[r2SCAN ΔSCF on r2SCAN+rVV10 geometries] 0.5 ML O(3-fold hollow)/Mo(110)-(2×1), surface Mo atom (bonded to O and 10 Mo, and to 2 F of the adsorbate; 1.1 Å below the adsorbate-free surface's top heavy atom) beside intact adsorbed MoF6, coverage = 0.89/nm2 (remark: its lab check passed, but had no case like this; partly dissociated, with a bond stretched by over 18%; at best metastable, as a reacted form is lower; a bond of the surface opens): Mo 3d5/2 core-electron binding energy (CEBE) from EF on a scale anchored to one measured line = 228.38 eV, Mo 3d5/2 chemical shift referenced to the substrate's own Mo 3d5/2 line = 0.49 eV, initial-state contribution to the Mo 3d5/2 core-level shift relative to the substrate peak = 0.58 eV, final-state (screening) contribution to the Mo 3d5/2 binding energy shift from the substrate line = -0.09 eV